| Formula | Symmetry | Functional | Result |
|---|---|---|---|
| Sr₂SiSe₄ | Pnma | r²SCAN+rVV10 | average Bader charge of Sr 1.54 e; average Bader charge of Si 2.27 e; average Bader charge of Se -1.34 e |
| RbK₂UCl₆ | R3 | r²SCAN+U shifted to the HSE06 gap | direct-transition absorption onset at α = 1 × 10⁴ cm⁻¹ 3.19 eV; calculated absorption threshold measured from the band-gap energy 0.13 eV; direct-transition absorption onset at α = 10 × 10⁴ cm⁻¹ 3.49 eV; absorption coefficient at 589 nm from direct transitions 0.00 per μm; η_max of an ideal 0.5 μm thick solar cell (direct transitions only) 1.7 % |
| Bi₄MnFe₃O₁₂ | P1 | r²SCAN+U | electron occupation of the 6s subshell per bismuth atom 1.8; centroid of the occupied Bi 6s PDOS (E_VBM = 0) -8.78 eV; electron occupation of the 6p subshell per bismuth atom 1.3; centroid of the occupied Bi 6p PDOS (E_VBM = 0) -4.02 eV; electron occupation of the 3d subshell per manganese atom 4.9; centroid of the occupied Mn 3d PDOS (E_VBM = 0) -3.52 eV |
| Ag₆Se₂S | P4₂/mnm | r2SCAN meta-GGA | CBM effective mass 0.20 mₑ |